DFT results

| Compound | Symmetry | Case | Functional | Remark | Theoretical band gap [eV] | lab value |
|---|---|---|---|---|---|---|
| sigma-Ta₂Al | P4₂/mnm | - | hybrid DFT (HSE06) | - | 0.00 | band gap = 0 eV (metallic, no gap) |
| C₄Te₆ | P2₁/c | - | HSE06+D3(BJ) | doubtful: it relaxed to a cell whose proportions differ from the given one's by over 8% | 0.56 | - |
| RhNiPt₂Al₄ | Imm2 | uniaxial strain ∥ [010]: -2.4%, transverse dimensions constant | hybrid DFT (HSE06) | - | 0.00 | - |
| SnBi₂ZrO₆ | R3 | +4.5% [0001]/[11̄00] shear strain | DFT (r2SCAN) | - | 1.88 | - |